Within HSE06@PBE, Zn2SSe (P3m1) (+0.75% biaxial strain in the (0001) plane) is found to have a calculated bandgap energy of 2.77 eV.
Experiment gives unstrained NiF2 (P42/mnm) a band gap of 9.0 eV. rutile NiF2 (P42/mnm) (+0.8% biaxial strain in the (001) plane) was studied in PBE+U, where its calculated bandgap energy equals 4.63 eV.
BiSbTe3 (R3m) was studied in PBE+D3(BJ) (remark: doubtful: the gap is so narrow that the bands may be crossed or inverted), where its calculated bandgap energy equals 0.10 eV.
NaZnAs (P4/nmm) (same cell size and shape as NaZnSb) was studied in DFT (PBEsol) (remark: doubtful: the gap is so narrow that the bands may be crossed or inverted), where its calculated bandgap energy equals 0.03 eV.
As measured, HInO2 (phase not stated) has a band gap of 3.7 eV. HInO$_{2}$ (Pnnm) was studied in HSE06@PBE, where its calculated bandgap energy equals 3.79 eV.
nickel(III) phosphate (P3₁21) was studied in DFT (PBEsol) (remark: doubtful: the gap is so narrow that the bands may be crossed or inverted), where its calculated bandgap energy equals 0.14 eV.
Sn$_{3}$Ge$_{5}$Si$_{4}$ (P3m1) was studied in HSE06 hybrid DFT, where its calculated bandgap energy equals 0.00 eV.
Within DFT (PBEsol), BaCa$_{2}$As$_{2}$ (Cmc2$_{1}$) is found to have a calculated bandgap energy of 0.60 eV.
Al2TeSe (R3m) was studied in GW (G0W0 from PBE), where its calculated bandgap energy equals 1.73 eV.
ordered In$_{0.625}$Ga$_{0.375}$N (Cmm2) was studied in HSE06@PBE, where its calculated bandgap energy equals 1.07 eV.
TaW$_{3}$S$_{2}$Se$_{6}$ (Pm) was studied in PBE+D3(BJ), where its calculated bandgap energy equals 0.00 eV.
Within optB88-vdW, PbSiC$_{2}$ (R3m) is found to have a calculated bandgap energy of 0.52 eV.
sinoite (disilicon dinitride oxide) was studied in DFT (PBE), where its calculated bandgap energy equals 4.95 eV.
GeSi7 (I-42m) (-1.5% biaxial strain in the (001) plane) was studied in HSE06@PBE, where its calculated bandgap energy equals 0.90 eV.
AgCu5I6 (Pm) (+1.5% uniaxial strain along [010]) was studied in DFT (PBE), where its calculated bandgap energy equals 1.03 eV.
Within mBJ, GeSb$_{2}$Se$_{2}$Te$_{2}$ (I-4m2) is found to have a calculated bandgap energy of 0.00 eV.